{"formula": "2H-tungsten telluride", "sg": "P6_3/mmc, no. 194", "case": "two-dimensional (2D) nanosheet, number of layers: 2", "xc": "rVV10", "cleavage energy E_cl [J m⁻²]": 0.47}
{"formula": "SiSSe", "sg": "P3m1, no. 156", "case": "two-dimensional (2D) nanosheet, 1 layer thick", "xc": "r²SCAN+D3(BJ)", "cleavage energy E_cl [J m⁻²]": 0.32}
{"formula": "HfSSe", "sg": "C2/m", "case": "sheet, 2 layers", "xc": "PET-MAD-S 1.6+D3(BJ) (machine-learned potential)", "cleavage energy E_cl [J m⁻²]": 0.34}
{"formula": "ScTaS6", "sg": "Pm, no. 6", "case": "two-dimensional (2D) nanosheet, 1 layer thick", "xc": "optB88-vdW", "cleavage energy E_cl [J m⁻²]": 0.54}
{"formula": "Na2H6SnO6", "sg": "R-3, no. 148", "case": "two-dimensional (2D) nanosheet, 1 layer thick", "xc": "DFT-LDA", "remark": "doubtful: it includes the strain energy of another functional's geometry", "cleavage energy E_cl [J m⁻²]": 0.53}
{"formula": "PbSnO2", "sg": "P4/nmm, no. 129", "case": "two-dimensional (2D) nanosheet, number of layers: 2", "xc": "PBE+D3(BJ)", "cleavage energy E_cl [J m⁻²]": 0.56}
{"formula": "TiSSe", "sg": "P-3m1, no. 164", "case": "two-dimensional (2D) nanosheet, number of layers: 2", "xc": "PET-MAD-S 1.6 (machine-learned potential)", "remark": "doubtful: it includes the strain energy of another functional's geometry", "cleavage energy E_cl [J m⁻²]": -0.07}
{"formula": "monoclinic As2Se3", "sg": "P21/c", "case": "sheet, 3 layers", "xc": "r²SCAN+D3(BJ)", "cleavage energy E_cl [J m⁻²]": 0.36}
{"formula": "Bi2Te3-type diindium tritelluride", "case": "two-dimensional (2D) nanosheet, 1 layer thick", "xc": "PBE+D3(BJ)", "cleavage energy E_cl [J m⁻²]": 0.53}
{"formula": "rhombohedral Bi2Se3", "sg": "R-3m", "case": "sheet, 2 layers", "xc": "PBE+D3(BJ)", "cleavage energy E_cl [J m⁻²]": 0.41}
{"formula": "WSTe", "sg": "Cm, no. 8", "case": "two-dimensional (2D) nanosheet, 1 layer thick", "xc": "PBE+D3(BJ)", "cleavage energy E_cl [J m⁻²]": 0.51}
{"formula": "InSb (indium(III) antimonide)", "sg": "P4/nmm, no. 129", "case": "two-dimensional (2D) nanosheet, 1 layer thick", "xc": "PBE+D3(BJ)", "cleavage energy E_cl [J m⁻²]": 0.84}
{"formula": "Hf2TiSe6", "sg": "C2/m, no. 12", "case": "two-dimensional (2D) nanosheet, 1 layer thick", "xc": "r²SCAN+D3(BJ)", "cleavage energy E_cl [J m⁻²]": 0.35}
{"formula": "1T-germanium(II) iodide", "case": "two-dimensional (2D) nanosheet, number of layers: 2", "xc": "rev-vdW-DF2", "cleavage energy E_cl [J m⁻²]": 0.24}
{"formula": "SbGaSe2Te", "sg": "C2/m, no. 12", "case": "two-dimensional (2D) nanosheet, number of layers: 2", "xc": "r²SCAN+D3(BJ)", "remark": "doubtful: the cells may differ in a second way, such as a distortion that only some of them made, so their differences needn't come from the stated change", "cleavage energy E_cl [J m⁻²]": -0.29}
{"formula": "1T-hafnium(IV) selenide", "sg": "P-3m1, no. 164", "case": "two-dimensional (2D) nanosheet, number of layers: 4", "xc": "MACE-MPA-0+D3(BJ) (machine-learned potential)", "cleavage energy E_cl [J m⁻²]": 0.49}
{"formula": "MnFeCl4", "sg": "C2/m", "case": "sheet, 2 layers", "xc": "rev-vdW-DF2+U", "remark": "doubtful: it includes the strain energy of another functional's geometry", "cleavage energy E_cl [J m⁻²]": 0.21}
{"formula": "ordered In0.5Ga0.5Se", "sg": "P6_3mc, no. 186", "case": "two-dimensional (2D) nanosheet, number of layers: 2", "xc": "PET-MAD-S 1.6+D3(BJ) (machine-learned potential)", "cleavage energy E_cl [J m⁻²]": 0.30}
{"formula": "ordered Hf0.75Zr0.25S2", "sg": "P2/m, no. 10", "case": "two-dimensional (2D) nanosheet, number of layers: 2", "xc": "rev-vdW-DF2", "cleavage energy E_cl [J m⁻²]": 0.44}
{"formula": "γ-indium sulphide", "case": "two-dimensional (2D) nanosheet, number of layers: 2", "xc": "PET-OMAD-S+D3(BJ) (machine-learned potential)", "cleavage energy E_cl [J m⁻²]": 0.54}
{"formula": "ordered AlTe0.5Se0.5", "sg": "R3m, no. 160", "case": "two-dimensional (2D) nanosheet, number of layers: 3", "xc": "SevenNet-l3i5+D3(BJ) (machine-learned potential)", "cleavage energy E_cl [J m⁻²]": 0.24}
{"formula": "1T-tin(IV) sulfide", "case": "two-dimensional (2D) nanosheet, number of layers: 3", "xc": "PET-MAD-S 1.6+D3(BJ) (machine-learned potential)", "cleavage energy E_cl [J m⁻²]": 0.31}
{"formula": "ordered TiNCl0.5Br0.5", "sg": "Pmm2, no. 25", "case": "two-dimensional (2D) nanosheet, 1 layer thick", "xc": "DFT-LDA", "cleavage energy E_cl [J m⁻²]": 0.17}
{"formula": "Bi2Te2S", "sg": "R3m, no. 160", "case": "two-dimensional (2D) nanosheet, number of layers: 2", "xc": "DFT-LDA", "cleavage energy E_cl [J m⁻²]": 0.43}
{"formula": "2H beta-gallium(II) selenide", "case": "two-dimensional (2D) nanosheet, 1 layer thick", "xc": "SevenNet-l3i5+D3(BJ) (machine-learned potential)", "cleavage energy E_cl [J m⁻²]": 0.31}
{"formula": "1T-platinum(IV) selenide", "sg": "P-3m1, no. 164", "case": "two-dimensional (2D) nanosheet, number of layers: 4", "xc": "DFT (PBE)", "remark": "doubtful: it includes the strain energy of another functional's geometry", "cleavage energy E_cl [J m⁻²]": -0.16}
{"formula": "1T-SnSSe", "case": "two-dimensional (2D) nanosheet, number of layers: 3", "xc": "PET-MAD-S 1.6+D3(BJ) (machine-learned potential)", "cleavage energy E_cl [J m⁻²]": 0.31}
{"formula": "1T-hafnium disulphide", "sg": "P-3m1, no. 164", "case": "two-dimensional (2D) nanosheet, 1 layer thick", "xc": "DFT-LDA", "cleavage energy E_cl [J m⁻²]": 0.20}
{"formula": "Hf2N2ClBr", "sg": "R3m", "case": "sheet, 1 layer", "xc": "PBE+D3(BJ)", "cleavage energy E_cl [J m⁻²]": 0.30}
{"formula": "ordered W0.5Mo0.5Se2", "sg": "Pmma, no. 51", "case": "two-dimensional (2D) nanosheet, number of layers: 3", "xc": "PBE+D3(BJ)", "cleavage energy E_cl [J m⁻²]": 0.59}
{"formula": "CaNiPI", "sg": "R3m, no. 160", "case": "two-dimensional (2D) nanosheet, 1 layer thick", "xc": "PBE+D3(BJ)", "cleavage energy E_cl [J m⁻²]": 0.39}
{"formula": "Cd2PCl", "sg": "P3m1, no. 156", "case": "two-dimensional (2D) nanosheet, number of layers: 2", "xc": "PBEsol+D3", "cleavage energy E_cl [J m⁻²]": 0.45}